Simulation summary

At the rev-vdW-DF2 level, the reaction Rh(acac)(cod)* → Rh(cod)* + acac* on Rh(111) precovered with 7.6 O per nm² (1.57 nm² cell, acac: acetylacetonate, cod: 1,5-cyclooctadiene) (remark: this method missed its lab check on clean surfaces' barriers; the layer has a lower arrangement that the search missed; the layer rearranges into a higher form than its reference, and a lower one may exist; the search may have missed a lower arrangement of the layer) shows a saddle-point energy with respect to the gaseous reactant of -0.70 eV.